Crystal  Case  Functional  Remark  C_Q(¹⁷O) [MHz]
a-InGaZnO (In:Ga:Zn = 1:2:1)  O atom (bonded to 2 Ga and 1 Zn at 1.85 to 1.96 Å), quenched structure 3, no defects  r2SCAN with semicore states  such values missed their lab check; a learned potential made the glass  6.15